Calculated properties

| compound | symmetry | case | method | result |
|---|---|---|---|---|
| Hf2ZrGeO8 | P2/m | (001) in-plane biaxial strain of -1.5% | DFT-r2SCAN | length of lattice vector a 4.648 Å; b lattice parameter 3.110 Å; c 9.647 Å; calculated density 7.726 g/cm^3; average nearest-neighbour interatomic distance 1.990 Å; min. Zr–1NN distance 2.070 Å |
| RbCoVO4 | Pna2_1 | - | PBE+U | length of lattice vector a 9.042 Å; b lattice parameter 9.771 Å; c 5.729 Å |
| Sc3YAlN5 | R3m | - | DFT-PBE | length of lattice vector a 3.199 Å; c 39.00 Å; calculated density 4.624 g/cm^3; average nearest-neighbour interatomic distance 2.240 Å |
| SbBN2 | P-3m1 | - | rev-vdW-DF2 | length of lattice vector a 2.861 Å; c 15.85 Å; calculated density 4.747 g/cm^3; average nearest-neighbour interatomic distance 1.843 Å |